{"formula": "pristine (10-10) face of GaN", "case": "ordered monolayer of the carboxylic acid C12H25NO2 (R-COOH → RCOO* + H*, R = 11-aminoundecyl, H* on a surface anion), 2.43 molecules/nm², 2 per cell", "xc": "BEEF-vdW on rev-vdW-DF2 geometries", "remark": "this kind of calculation missed its lab check; such changes were mostly too negative", "WF shift vs. uncoated substrate (flat-band vacuum-level step) [eV]": -1.16}
{"formula": "m-HfO2", "case": "tin–niobium defect pair (Sn_Hf–Nb_Hf), most stable geometry for each charge state", "xc": "HSE06 hybrid DFT", "remark": "its two charges lie on unlike sites or axes; not checked against measurements", "(+1/0) donor level above the valence band [eV]": 3.78, "pressure coefficient of the (+1/0) charge transition level with respect to the valence band edge [meV/GPa]": 10, "d[E_C − ε(+1/0)]/dP [meV/GPa]": -9}
{"formula": "hexagonal TaN", "sg": "P-62m", "case": "iodine hopping between interstitial positions, I on the N site with that atom kicked out in the ground state, along the fastest diffusion direction, [001], HI and H2 at 1 bar each, assuming a dilute solution and no compound formation", "xc": "r²SCAN+rVV10 + harmonic transition-state theory on rescaled r²SCAN geometries and vibrations", "remark": "not checked against measurements; the small cell strains the interstitial, raising its energy; the small cell strains the saddle, raising its energy; one saddle of the network is mostly a move of host atoms, with an assumed prefactor; a lower path may have been missed", "base-10 logarithm of the permeability in atoms per meter per second at 100 °C": -209.6, "base-10 logarithm of the permeability in atoms per meter per second at 400 °C": -109.0, "base-10 logarithm of the permeability in atoms per meter per second at 800 °C": -62.2}
{"formula": "low-cristobalite SiO2(101) carrying 4.9 single (Q³) SiOH groups per 100 Å²", "case": "reaction O-AlMeCl* + H2O2 → O-AlCl(OOH)* + CH4 (co-reactant's ligand exchange; following O-H* + AlMe2Cl → O-AlMeCl* + CH4; the grafted Al is bonded to one O and one OH of the surface), 1.63 nm² surface cell", "xc": "transition-state theory on HSE06-D3(BJ)//r²SCAN+rVV10 with a ωB97M-V cluster correction", "remark": "r2SCAN+rVV10 missed its lab check on barriers", "log10 reaction rate (s⁻¹ per free site, from the gas, 1 Torr, 100 °C)": -3.9, "log10 reaction rate (s⁻¹ per free site, from the gas, 1 Torr, 200 °C)": -3.0, "log10 reaction rate (s⁻¹ per free site, from the gas, 1 Torr, 300 °C)": -2.3, "log10 reaction rate (s⁻¹ per free site, from the gas, 1 Torr, 400 °C)": -1.9, "log10 of the first-order rate constant in s⁻¹ for barrier crossing from the adsorbed state at 100 °C": -2.6, "log10 of the first-order rate constant in s⁻¹ for barrier crossing from the adsorbed state at 200 °C": 0.5}
{"formula": "gaseous HfCl3", "case": "name: hafnium trichloride", "xc": "binary-encounter-Bethe (BEB) theory on G0W0 levels//ωB97X-D3(BJ)", "remark": "not checked against measurements", "total electron ionization cross section at 70 eV [Å²]": 14.5, "total electron ionization cross section at 100 eV [Å²]": 13.8, "total electron ionization cross section at 200 eV [Å²]": 10.6, "total electron ionization cross section at 500 eV [Å²]": 6.08, "total electron ionization cross section at 1000 eV [Å²]": 3.64}
{"formula": "diamond cubic Si", "sg": "Fd-3m", "case": "interstitial Co, charge +1, 2 unpaired electrons, no free-carrier scattering, 1e20 defects/cm³", "xc": "r²SCAN + T-matrix and Boltzmann transport", "remark": "this method missed its lab check on dopants that give free carriers; leaves out scattering by the defect's spin or reorientation", "κ_L (300 K, massless defect, IFC perturbation only) [W/(m·K)]": 143}
{"formula": "regular Si-O bond adjacent to the SiO2/Si(001) interface", "case": "0.7 Å into the amorphous SiO2 from interface 1, total charge 0, reaction: Si-O + NH3 → Si-NH2 + H-O", "xc": "r2SCAN meta-GGA", "remark": "one path at one site in one model; the bonds that change differ from those named; not checked against measurements", "energy of the initial state with respect to the neutral site plus free NH3 [eV]": -0.45, "ΔE_FS vs. neutral site + NH3(g) [eV]": 1.25}
{"formula": "(110)-oriented molybdenum with 4.8 × 10¹⁴ sulfur atoms/cm² added to its bare surface", "case": "recoil ejection of S from the surface, outermost surface S, 3-fold coordinated to Mo, kicked straight out along the normal, lateral cell area 0.84 nm², 0 K", "xc": "r2SCAN meta-GGA", "average S-Mo bond length to the surface before the kick [Å]": 2.42, "pre-recoil Bader charge Q_B of the S that receives the kick [e]": -0.70, "pre-recoil average Bader net charge of the molybdenum atoms bonded to it [e]": 0.35}
{"formula": "polar orthorhombic ZrO2 (space group Pca2_1) with 6.25% of the cations replaced by Zn and 6.25% by W", "case": "fully relaxed, one Zr28Zn2W2O64 SQS, lowest unconstrained polarization switching pathway found for 32 f.u.", "xc": "HSE06 on r²SCAN+rVV10 geometries", "calculated bandgap energy (at the transition state) [eV]": 4.2}
{"formula": "adsorbed SiH2I on the Si-terminated tetragonal-phase MoSi2(112) slab with a preadsorbed (CH3)3CN coverage of 2.4 nm⁻²", "case": "1.65 nm² surface supercell", "xc": "RPBE//rev-vdW-DF2", "remark": "the same calculation in rev-vdW-DF2 missed its lab check on clean surfaces; the clean surface's cell may differ in width", "adsorption energy difference from the bare surface (positive if weaker) [eV]": 1.06}
{"formula": "reaction Ru(tmm)(CO)3* + O* → Ru(CH2C(CH)CH2)(CO)3* + OH* on Ru(10-15) precovered with 8.9 O per nm²", "case": "1.69 nm² cell, tmm: trimethylenemethane", "xc": "harmonic transition-state theory on optB88-vdW//rev-vdW-DF2", "remark": "the same calculation in rev-vdW-DF2 missed its lab check on clean surfaces' barriers; the layer rearranges into a higher form than its reference, and a lower one may exist; an adsorbed state may be short-lived; the layer rearranges into a lower form than its reference; the layer has a lower arrangement that the search missed; the barrier may be far too high, as the path may not begin at the reactant's lowest pose; the search may have missed a lower arrangement of the layer; may be too fast, as any rise to the separated fragments isn't counted", "log10 of the forward rate constant in s⁻¹ at 200 °C, per site at unit coverages": -3.1, "log10 of the forward rate constant in s⁻¹ at 300 °C, per site at unit coverages": -0.2, "log10 of the forward rate constant in s⁻¹ at 400 °C, per site at unit coverages": 1.9}
{"formula": "InP", "sg": "F-43m", "case": "ordered alloy with B on 1 of 8 In sites, neutral In7BP8 cell of symmetry F-43m, in tension along [111], other stresses relaxed", "xc": "r2SCAN meta-GGA", "remark": "the structure may change to another form before the highest stress", "volumetric strain at a tensile strain of 5.3% [%]": 3.4, "volumetric strain at a tensile strain of 7.8% [%]": 5.2, "volumetric strain at a tensile strain of 10.3% [%]": 7.0, "volumetric strain at a tensile strain of 12.8% [%]": 9.0, "volumetric strain at a tensile strain of 15.3% [%]": 10.9, "volumetric strain at a tensile strain of 17.8% [%]": 12.9}
{"formula": "m-WO3(001)-supported Ru_4 cluster (bare support)", "case": "lowest-energy structure found, unreacted with the surface", "xc": "HSE06+D3(BJ)//r²SCAN+rVV10", "remark": "the same calculation in r2SCAN+rVV10 missed its lab check; the program warned about an electronic state; the flat form isn't level", "per-atom dissociation energy of the supported cluster into isolated adatoms [eV]": 0.56, "average binding energy per atom of the supported cluster, free-atom reference (positive = bound) [eV]": 3.46, "dissociation energy into adsorbed 2-atom and 2-atom clusters [eV]": 1.77}
{"formula": "amorphous In-Ga mixed oxide with a molar In-to-Ga ratio of 3:1", "case": "O atom (bonded to 2 In and 1 Ga; 3.90 Å from the defect) at interstitial H (charge -1; as a hydroxyl; nearest metals Ga at 2.3 Å, Ga at 2.4 Å, In at 2.8 Å, In at 3.0 Å and In at 3.1 Å)", "xc": "r2SCAN meta-GGA", "remark": "such values missed their lab check; a learned potential made the glass; it may ionize in a larger cell; metals trap two of the electrons, and in HSE06 such forms are almost never as stable as charge +1", "C_Q(¹⁷O) [MHz]": 4.05, "quadrupolar asymmetry parameter η_Q": 0.47}
{"formula": "4H-SiC", "case": "oxygen–gallium defect pair (O_i–Ga_Si), 4H polytype, charge 0, spin 1/2, on the quasi-cubic site of Si, about Cs symmetry, nucleus: C with 3 Si at 1.86 to 1.88 Å and 1 Ga at 1.96 Å, 3.11 Å from the atom with the most spin", "xc": "HSE06 hybrid DFT", "¹³C hyperfine tensor eigenvalue with the smallest absolute value [MHz]": 23.2, "intermediate-magnitude principal value of the ¹³C hyperfine tensor [MHz]": 23.4, "largest-magnitude principal value of the ¹³C hyperfine tensor [MHz]": 38.0, "core spin-polarisation contribution to the ¹³C Fermi contact term [MHz]": -4.79}
{"formula": "2-atom Sb cluster on TiN(111) terminated by a complete O layer at the positions of the next N layer", "case": "lowest-energy structure found, unreacted with the surface", "xc": "r²SCAN+rVV10", "remark": "this method missed its lab check; an idealized termination", "per-atom dissociation energy of the supported cluster into isolated adatoms [eV]": 1.04, "detachment energy of one atom to an isolated adatom [eV]": 2.09, "average binding energy per atom of the supported cluster, free-atom reference (positive = bound) [eV]": 1.69}
{"formula": "O at a subsurface interstitial site of Pt(111)", "case": "least tightly bound of 2 adsorbed O per cell (4.2 per nm²), incorporated at its most favorable site up to 2.15 Å into the slab, with the others kept on the surface", "xc": "rev-vdW-DF2", "height of O relative to the top atomic plane of the clean surface [Å]": -0.30, "minimum O–Pt interatomic distance [Å]": 1.95, "nearest-neighbor O–O distance between this atom and the rest of the layer [Å]": 3.92, "q_Bader(O) [e]": -0.77}
{"formula": "GaAs", "case": "cobalt interstitial, q = +1, 2 unpaired spins", "xc": "HSE06 hybrid DFT", "separation between the cobalt atom and each of its 4 nearest gallium atoms [Å]": 2.56, "Co–Ga bond-stretching force constant (4 nearest Ga neighbours) [eV/Å²]": 2.3, "separation between the cobalt atom and each of its 6 nearest arsenic atoms [Å]": 2.83, "Co–As bond-stretching force constant (6 nearest As neighbours) [eV/Å²]": 0.9}
{"formula": "theta-Al2O3", "case": "hafnium–fluorine defect pair (Hf_Al–F_O), charge -1, spin 1/2, on the O site with 3 Al at a mean 1.83 Å and the Al site with 6 O at a mean 1.93 Å, about C1 symmetry, nucleus: Al with 3 O at 1.80 to 1.89 Å, 2.8 Å from the atom with the most spin", "xc": "r²SCAN on HSE06 geometries", "²⁷Al nuclear quadrupole coupling constant (NQCC) [MHz]": -11.7, "atomic spin population (Voronoi partitioning) [electrons]": 0.080}
{"formula": "bare (101) surface of anatase TiO2", "case": "N atom (bonded to H and 2 C, and to Ti of the surface) of intact adsorbed HNMe2, surface coverage 0.86 nm⁻²", "xc": "HSE06 ΔSCF on r²SCAN+rVV10 geometries", "BE(N 1s) relative to E_vac of the surface prior to adsorption (single-line experimental calibration) [eV]": 405.53}
{"formula": "gas-phase dissociative ionization e⁻ + Y(OH)(OiPr)2 → Y(OH)(OiPr) + OiPr⁺ (rearranged) + 2 e⁻", "xc": "PBE0-D3(BJ)//ωB97X-D3(BJ)", "remark": "not checked against measurements", "thermodynamic threshold (T = 0 K) [eV]": 10.24}
{"formula": "adsorbed CH3 on the rhodium (211) surface already bearing 1.7 methylcyclopentadienyl groups per square nanometer", "case": "1.78 nm² surface supercell", "xc": "rev-vdW-DF2", "remark": "the layer has a lower arrangement that the search missed", "nearest-neighbour C_ads–Rh_surf distance [Å]": 2.11, "nearest-neighbour H_ads–Rh_surf distance [Å]": 1.92, "maximum C-H bond length within the adsorbate [Å]": 1.16}
{"formula": "a-In–Ga–Zn–O with cation ratio In:Ga:Zn = 1:1:2", "case": "nearest metal to an H on metal at an O vacancy holding one H (charge -1; with two electrons trapped on metals)", "xc": "HSE06 ΔSCF on r²SCAN geometries", "remark": "not checked against measurements; a learned potential made the glass; some sites may ionize in a larger cell; some sites include a lasting rearrangement of the glass; most sites are probably less stable than at charge +1", "1σ width of the Zn 2p core-level shift (CLS) distribution for the 18 sites where that species is Zn [eV]": 0.34}
{"formula": "amorphous In-Zn mixed oxide with a molar In-to-Zn ratio of 1:3", "case": "O atom (bonded to 2 In and 2 Zn; 2.92 Å from the defect) at interstitial H (charge +1; as a hydroxyl; nearest metals Zn at 2.2 Å, Zn at 2.3 Å, Zn at 2.5 Å, Zn at 2.7 Å and Zn at 2.7 Å)", "xc": "HSE06 on r²SCAN geometries", "remark": "such values missed their lab check; a learned potential made the glass", "C_Q(¹⁷O) [MHz]": 1.75}